Simulation summary

According to AM05, MgZnSi in #216 (remark: without LO-TO splitting) has a highest Γ-point phonon frequency of 254 cm-1.
At the DFT (LDA) level, Co2AlSi in Fm-3m (+1.6% biaxial strain in the (110) plane) shows an average volume per atom of 10.7 Å^3/atom.